Simulation summary

formula, symmetry, theory, result
cubic Tl2Ta2O7, No. 227, r2SCAN, minimum tantalum–oxygen bond distance d_min 1.99 Å; minimum thallium–oxygen bond distance d_min 2.30 Å
rhombohedral Mn2Ti3Nb(PO4)6, No. 146, r²SCAN+U, ⟨q_Bader⟩(Mn) 1.62 e; ⟨q_Bader⟩(Ti) 2.19 e; ⟨q_Bader⟩(Nb) 2.95 e; ⟨q_Bader⟩(P) 3.90 e; ⟨q_Bader⟩(O) -1.51 e
tetragonal MgGa2Sn, No. 123, r2SCAN, "plasma energy ħω_p 9.66 eV; rms electron group velocity at E_F 13.5 ×10⁵ m/s; ρλ 7.38 ×10⁻¹⁶ Ω m²; ħω_p,min 9.55 eV; largest principal plasma frequency 9.89 eV; ρλ along the most favorable axis 7.25 ×10⁻¹⁶ Ω m²"
cubic RbNa3Pa4O12, No. 204, r2SCAN, O 2p orbital occupancy per atom 4.7; centroid of the occupied O 2p PDOS (E_VBM = 0) -1.76 eV